Simulation summary

Compound & Symmetry & Case & Functional & Remark & Result \\
\hline
La$_3$Pt$_2$NiSn$_3$ & - & (10$\bar{1}$0)-oriented film, about 13 Å thick (on the ordered crystal's own axes), with Lu for the outermost La & SOGGA & - & density of states within about 0.2 eV of the Fermi level 0.542 states/eV per atom \\
beta′-Mg$_9$Si$_5$ & - & Zr-on-Mg substitution (ZrMg) (11-fold site), 1 in 18 & r2SCAN meta-GGA & - & lattice constant a 7.159 Å; lattice constant c 12.25 Å; mean distance from the doped site to its 11 nearest neighbours 3.058 Å; change in volume per atom -0.524 % \\
TiSnS3Se & P3m1 & - & r2SCAN+D3(BJ) & - & formation energy -0.99 eV per atom \\
Mg6VFeO8 & P4/mmm & neutral Mg vacancy (site 3 of 3), 32-atom cell, from the pure elements & rMS-RPBEl & doubtful: it includes the strain energy of another functional's geometry & formation energy 1.73 eV \\
Hf$_5$TiC$_6$ & P$\bar{3}$m1 & Sc-on-Hf substitution (ScHf) (site 3 of 3), 1 in 20 & r2SCAN meta-GGA & - & lattice constant a 3.252 Å; lattice constant c 15.87 Å; mean distance from the doped site to its 6 nearest neighbours 2.330 Å; change in volume per atom -0.004 % \\
Li$_2$BeSiTe$_4$ & I$\bar{4}$ & Zn-on-Li substitution (ZnLi) (site 1 of 2), 1 in 8 & HSE06 hybrid DFT & - & calculated widest gap near the Fermi level 1.968 eV; calculated gap between filled and empty levels 0.000 eV \\
KNaAsH & P3m1 & - & HSE06 hybrid DFT & - & volume 24.9 Å³ per atom \\
rock-salt HfN & Fm-3m & - & DFT-LDA & - & density of states within about 0.4 eV of the Fermi level 0.293 states/eV per atom \\
Cu$_2$ZnO$_4$ & R3m & neutral vacant O site (VO) (site 1 of 4), 28-atom cell & DFT (PBEsol) & - & density of states within about 0.4 eV of the Fermi level 0.654 states/eV per atom \\
(0 0 1) ZrVGe surface & I4/mmm & 7.2 Å film & DFT-LDA & doubtful: it includes the strain energy of another functional's geometry & surface energy 1.83 J/m² \\
Ta5Cu & C2/m & - & DFT (PBEsol) & - & lowest optical phonon at the zone centre (negative if imaginary) 98.50 cm⁻¹ \\
La$_3$In$_4$Ge & I4/mcm & Sn-on-In substitution (SnIn), 1 in 16 & MACE-MPA-0 (machine-learned potential) & - & substitution energy -0.52 eV \\